## Cd1 P2 Sn1 in #160, (11-20) slab, film 8.5 angstroms in thickness
DFT (PBE) results
average nearest-neighbor distance ⟨dNN⟩: 2.506 Å
vertical distance between the film's topmost and bottommost nuclei: 7.269 Å
minimum distance between any two atoms: 2.434 Å